Simulation summary

PBEsol predicts that Mo₇CrN₈ in #25 (ε_biax = +1.2% in the (001) plane) has a longest Mo–neighbour distance in the first coordination sphere of 2.223 Å and a lattice strain Δd/d_0 of the (001) planes of -0.789 %.
LDA predicts that LiMoPO5 in Pnma (+0.5% biaxial strain in the (100) plane) has a longest Mo–neighbour distance in the first coordination sphere of 2.103 Å and a lattice strain Δd/d_0 of the (100) planes of -0.185 %.